First-principles data

Task: estimate the r2SCAN result for rhombohedral Ca2Pt3Sb [R-3m].
Answer: nearest neighbours (Pt–Sb) 2.71 Å and nearest neighbours (Ca–Pt) 3.19 Å

Q: What does r2SCAN+U give for triclinic Li5MnO4 [P-1]?
A: The distance to the next valence band of its spin is 0.14 eV.